Calculated properties

hybrid DFT (HSE06) predicts that N on O's site next to interstitial H in monoclinic HfO2 [P21/c] (on the O site with 4 Hf neighbours at a mean 2.20 Å, net spin 1 μB at charge -1 and 0 μB at charge -2, in a metastable form at charge -1) (remark: one charge is never the lowest (negative U); the pair isn't bound at some charges) has a mass-weighted displacement ΔQ between the charge states (-1/-2) of 3.62 amu^½ Å and a largest displacement of an atom between the charge states (-1/-2) of 0.55 Å. HISS gives Ge on the N site in beta-silicon nitride (3-coordinate N site, mean N–Si bond length 1.74 Å, spin-only moments 0 μB (charge +3) and 1 μB (charge +2), charge +2 in a higher-lying local minimum) (remark: it has rearranged away from the named sites; one charge is never the lowest (negative U)) a mass-weighted displacement ΔQ between the charge states (+3/+2) of 4.73 amu^½ Å and a largest displacement of an atom between the charge states (+3/+2) of 0.51 Å.